{"compound": "ordered Hg0.5Zn0.5Se", "space_group": "Pnma", "method": "r²SCAN+rVV10", "energy separation between the two highest valence bands [eV]": 0.12}
{"compound": "MgCuAs", "space_group": "P4/nmm", "method": "DFT (r2SCAN)", "energy separation between the two highest valence bands [eV]": 0.00}